{"compound": "Ga4Al3As7", "space_group": "Cm", "system": "beryllium at the aluminum position (site 2 of 3), 1 in 6", "method": "GGA-PBE", "remark": "doubtful", "ΔE_sub [eV]": 1.1}
{"compound": "Ta2NbN3", "space_group": "Amm2", "system": "chlorine at the nitrogen position (next to 2 Nb and 4 Ta), 1 in 15", "method": "LAK", "remark": "doubtful: it includes the strain energy of another functional's geometry", "ΔE_sub [eV]": 5.7}
{"compound": "TaNbS2Se2", "space_group": "P-6m2", "system": "Sb substituting for Nb, 1 in 4", "method": "rev-vdW-DF2", "remark": "doubtful: it includes the strain energy of another functional's geometry", "ΔE_sub [eV]": 4.2}
{"compound": "Ge3Si", "space_group": "P3m1", "system": "arsenic at the silicon position (site 2 of 2), 1 in 8", "method": "r²SCAN", "remark": "doubtful: it includes the strain energy of another functional's geometry", "ΔE_sub [eV]": 0.4}
{"compound": "rock salt TiN", "system": "sulfur at the nitrogen position, 1 in 16", "method": "r²SCAN", "remark": "doubtful", "ΔE_sub [eV]": 3.1}
{"compound": "Cd2SSe", "space_group": "P-4m2", "system": "phosphorus at the selenium position, 1 in 8", "method": "r²SCAN", "ΔE_sub [eV]": 2.4}
{"compound": "SrCu2O2", "space_group": "Fddd", "system": "barium at the strontium position, 1 in 6", "method": "MACE-MPA-0 (machine-learned potential)", "ΔE_sub [eV]": 0.3}
{"compound": "Au2PbP2", "space_group": "Cmcm", "system": "Sb substituting for Pb, 1 in 6", "method": "SevenNet-0 (machine-learned potential)", "ΔE_sub [eV]": 0.2}